DFT results

tetragonal Ni5Pt6Co (space group No. 123), neutral V_Co, 48-site supercell by DFT-r2SCAN (remark: doubtful) => total spin magnetic moment of the cell 33.61 Bohr magnetons
SrTl3 (space group Pm-3m), (111) surface, 16.9 Å film by vdW-DF3-opt1 (remark: doubtful: it includes the strain energy of another functional's geometry) => specific surface energy 0.5 J m⁻²
CaYAgAl (space group F-43m) by DFT (LDA) => computed energy band gap 0.0 eV
(010) monoclinic TaSrBa2O6 surface (space group No. 12), slab thickness = 12.1 Å by HISS (remark: doubtful: it includes the strain energy of another functional's geometry) => specific surface energy 0.9 J m⁻²
hexagonal GaInSc4N2 (space group No. 187), S_N, on 1 of 8 sublattice sites by DFT-r2SCAN => substitution energy E_sub 0.7 eV
tetragonal Al3Mo4 (space group No. 139), Pb_Al (next to 8 Al and 6 Mo), on 1 of 15 sublattice sites by vdW-DF3-opt1 => near-Fermi-level density of states (DOS, window half-width ≈ 0.4 eV) 0.531 states/eV per atom
(11-20) trigonal TaHfCN surface (space group No. 156), slab thickness = 6.2 Å by PET-MAD-S 1.6 (machine-learned potential) => specific surface energy 3.2 J m⁻²
monoclinic Ga2In3P2Sb3 (space group No. 5), Ni_Ga, on 1 of 6 sublattice sites by DFT-r2SCAN => lattice parameter along the a axis 13.60 angstrom, length of lattice vector b 6.101 angstrom, lattice constant c 9.638 angstrom, ⟨d⟩ from the doped site to its 4 NNs 2.403 angstrom, volumetric strain based on volume per atom -1.525 %